DFT results

| formula | method | remark | result |
|---|---|---|---|
| a-Ca–Si–Al–O–N (17.6 at.% Ca, 16.7 at.% Si, 9.7 at.% Al, 37.6 at.% O and 18.5 at.% N) | r²SCAN+rVV10 | a learned potential made the glass | k_min(300 K) in the Cahill-Pohl model 1.2 W/mK; high-temperature k_min from the Cahill model 1.5 W/mK; longitudinal wave velocity 6.93 km/s; transverse elastic wave velocity 3.77 km/s |
| a-GaAsTe (atomic ratio Ga:As:Te = 14:7:79) | r²SCAN+D3 | a learned potential made the glass | per-atom formation energy -0.032 eV per atom |
| a-GeAsSe (atomic ratio Ge:As:Se = 38:28:34) | r²SCAN+rVV10 | a learned potential made the glass | harmonic specific heat at 100 K 0.223 J g⁻¹ K⁻¹; harmonic specific heat at 150 K 0.271 J g⁻¹ K⁻¹; harmonic specific heat at 200 K 0.294 J g⁻¹ K⁻¹; harmonic specific heat at 250 K 0.306 J g⁻¹ K⁻¹; harmonic specific heat at 300 K 0.313 J g⁻¹ K⁻¹; harmonic specific heat at 400 K 0.321 J g⁻¹ K⁻¹ |
| amorphous In77Ge15Al8 oxide | DFT (r2SCAN) | a learned potential made the glass | dielectric constant κ (static) 14.088 |